Computed values

We ran DFT-PBEsol on Nb3WO8 in P2/m (uniaxial [010] strain of -1%) (remark: doubtful) and found that its strain energy per atom is 0.971 meV per atom. When SnGeSi in Cm ((001) in-plane biaxial strain of -0.8%) is calculated with MACE-MPA-0 (machine-learned potential), the strain energy per atom is 0.939 meV per atom and the average in-plane stress (tensile positive) is -0.732 GPa. When LiAg7 in Fm-3m (applied [001]–[110] shear of +3%) is calculated with PBE+rVV10L, the strain energy per atom is 2.318 meV per atom and the τ_shear is 1.495 GPa. We ran PET-OMat-S (machine-learned potential) on MgMnS2 in C2/m (applied [001]–[010] shear of +0.75%) (remark: doubtful: it relaxed to a cell whose proportions differ from the given one's by over 8%) and found that its strain energy per atom is 0.092 meV per atom and its τ_shear is 0.222 GPa. When Ge3Si in R3m (ε_biax = +2.4% in the (11-20) plane, all other strains zero) is calculated with GFN1-xTB (tight binding), the strain energy per atom is 13.35 meV per atom and the average in-plane stress (tensile positive) is 3.504 GPa. We ran PBE+D3(BJ) on WMo2S6 in Cm (+0.75% uniaxial strain along [010]) and found that its strain energy per atom is 0.610 meV per atom and its applied uniaxial stress (σ > 0 for tension) is 1.625 GPa. We ran rSCAN on wurtzite indium monoantimonide ((11-20) in-plane biaxial strain of +3.6%) and found that its strain energy per atom is 22.26 meV per atom and its average in-plane stress (tensile positive) is 2.810 GPa. When Pb2MgSSe2 in Immm ((010) in-plane biaxial strain of +3%) is calculated with DFT-PBEsol, the strain energy per atom is 19.46 meV per atom and the average in-plane stress (tensile positive) is 3.853 GPa. We ran DFT (LDA) on Ge9Si in I-4m2 (applied [001]–[110] shear of +3.38%) and found that its strain energy per atom is 5.062 meV per atom and its τ_shear is 2.143 GPa. We ran EAM (force field) on delta-TaNi3 (uniaxial [010] strain of -1.2%) and found that its strain energy per atom is 1.597 meV per atom and its applied uniaxial stress (σ > 0 for tension) is -3.636 GPa. When InAlAsBi in Pmm2 (applied [010]–[001] shear of +3.6%) is calculated with MACE-MPA-0+D3(BJ) (machine-learned potential), the strain energy per atom is 2.454 meV per atom and the τ_shear is 0.706 GPa. When PbSnSSe in Pmm2 (applied [100]–[010] shear of +1.2%) is calculated with DFT-PBE, the strain energy per atom is 0.213 meV per atom and the τ_shear is 0.201 GPa. We ran PET-MAD-S 1.6 (machine-learned potential) on a sheet of Sn3PbO4 (-1.6% uniaxial strain in its plane, at right angles to a shortest lattice vector) and found that its strain energy per atom is 2.573 meV per atom and its in-plane uniaxial stress (+ tensile, − compressive) is -1.402 N/m. When GaAlO3 in Cm (uniaxial [001] strain of -1%) is calculated with PET-MAD-S 1.6 (machine-learned potential), the strain energy per atom is 0.946 meV per atom and the applied uniaxial stress (σ > 0 for tension) is -2.935 GPa. We ran PET-MAD-S 1.6 (machine-learned potential) on AgIn in P-6m2 (+0.75% uniaxial strain along [11-20]) and found that its strain energy per atom is 0.107 meV per atom and its applied uniaxial stress (σ > 0 for tension) is 0.208 GPa. We ran MACE-MPA-0 (machine-learned potential) on BaCaNb2O6 in P4/mmm (applied [001]–[110] shear of +1.8%) and found that its strain energy per atom is 0.535 meV per atom and its τ_shear is 0.696 GPa. When Pb3S2Se in I4/mmm (-1% biaxial strain in the (001) plane) is calculated with DFT-PBEsol, the strain energy per atom is 2.794 meV per atom and the average in-plane stress (tensile positive) is -1.665 GPa. We ran DFT-PBEsol on wurtzite aluminum monophosphide (uniaxial [11-20] strain of +3%) and found that its strain energy per atom is 6.685 meV per atom and its applied uniaxial stress (σ > 0 for tension) is 3.458 GPa. We ran PET-MAD-S 1.6+D3(BJ) (machine-learned potential) on TiSn3S6Se2 in Cm ((001) in-plane biaxial strain of +1.2%) and found that its strain energy per atom is 2.113 meV per atom and its average in-plane stress (tensile positive) is 1.200 GPa. We ran GFN1-xTB (tight binding) on SnSi2Ge3 in I-4m2 (-3% biaxial strain in the (001) plane) and found that its strain energy per atom is 14.40 meV per atom and its average in-plane stress (tensile positive) is -3.229 GPa. We ran DFT (LDA) on GeSc2TiO6 in R3 ((0001) in-plane biaxial strain of -1%) and found that its strain energy per atom is 1.968 meV per atom and its average in-plane stress (tensile positive) is -2.640 GPa. When In3NP2 in Pm ((001) in-plane biaxial strain of -1.6%) is calculated with PET-OMat-S (machine-learned potential), the strain energy per atom is 5.504 meV per atom and the average in-plane stress (tensile positive) is -2.468 GPa. When Mn3Ir2Al3 in P-6m2 (uniaxial [0001] strain of +2%) is calculated with SevenNet-0 (machine-learned potential), the strain energy per atom is 3.610 meV per atom and the applied uniaxial stress (σ > 0 for tension) is 3.678 GPa. We ran MACE-MPA-0+D3(BJ) (machine-learned potential) on orthorhombic caesium lead bromide in Pnma (uniaxial [100] strain of +2%) and found that its strain energy per atom is 0.528 meV per atom and its applied uniaxial stress (σ > 0 for tension) is 0.219 GPa.